Calculated properties

Calculations on Rh(100) with one top-layer Rh atom replaced by H (H sits at the side of the vacancy, whose formation is included) with rev-vdW-DF2 (remark: metastable, as the impurity lies lower away from the site) yield a height of H above the clean surface's top atoms of -0.59 Å, a displacement of H from the lattice site of 1.17 Å, a distance from H to the nearest Rh of 1.83 Å, a Bader charge of H of -0.10 e and a largest displacement of a host atom of 0.09 Å.

Calculations on H on one Si site 5.1 Å below the Si-terminated C49-TiSi2(021) surface (axes a < c < b, H sits at the side of the vacancy, whose formation is included) with rev-vdW-DF2 (remark: the real surface would probably be partly covered by its own adatoms) yield a height of H above the clean surface's top atoms of -4.43 Å, a displacement of H from the lattice site of 1.03 Å, a distance from H to the nearest Si of 1.69 Å, a distance from H to the nearest Ti of 1.87 Å, a Bader charge of H of -0.51 e and a largest displacement of a host atom of 0.12 Å.

Calculations on substitutional H (Si site, 2.6 Å deep) in Si-terminated RhSi(011) (MnP prototype) (axes b < a < c) with rev-vdW-DF2 yield a height of H above the clean surface's top atoms of -2.42 Å, a displacement of H from the lattice site of 0.70 Å, a distance from H to the nearest Rh of 1.80 Å, a Bader charge of H of -0.10 e and a largest displacement of a host atom of 1.00 Å.

Calculations on the transition state for diffusion of H into the Si-terminated hexagonal MoSi2(10-11) surface (the most weakly bound atom of an adsorbed layer of 9.8 H atoms/nm² (7 per cell), with the others left on the surface, between its most stable site up to 2.15 Å deep and that 2.15 to 4.3 Å deep) with rev-vdW-DF2 yield a height of H above the clean surface's top atoms of -3.27 Å, a distance from H to the nearest Si of 1.63 Å, a distance from H to the nearest Mo of 1.74 Å, a distance from H to the nearest other H of the layer of 4.27 Å and a Bader charge of H of -0.65 e.

With rev-vdW-DF2, we obtain for substitutional H at a top-layer Si site of the Si-terminated ZrSi2(021) surface (axes c < a < b, H sits at the side of the vacancy, whose formation is included) a height of H above the clean surface's top atoms of 0.01 Å, a displacement of H from the lattice site of 1.81 Å, a distance from H to the nearest Zr of 2.07 Å, a Bader charge of H of -0.54 e and a largest displacement of a host atom of 0.19 Å.

Calculations on the transition state of hydrogen in-diffusion at the Co–Si-terminated CoSi2(110) surface (the most weakly bound atom of an adsorbed layer of 9.9 H atoms/nm² (8 per cell), with the others left on the surface, between its most stable site up to 2.15 Å deep and that 2.15 to 4.3 Å deep) with rev-vdW-DF2 yield a height of H above the clean surface's top atoms of -2.57 Å, a distance from H to the nearest Co of 1.63 Å, a distance from H to the nearest Si of 1.68 Å, a distance from H to the nearest other H of the layer of 4.24 Å and a Bader charge of H of -0.52 e.